Calculated properties

DD-RSH-CAM with spin-orbit coupling predicts that Li5Ag4AuSc6In4O20 in C2/m has a theoretical excess of the least direct gap over the band gap by DD-RSH-CAM of 0.09 eV.
DD-RSH-CAM with spin-orbit coupling gives Tl2CuAsO4 in P21 a theoretical excess of the least direct gap over the band gap by DD-RSH-CAM of 0.40 eV.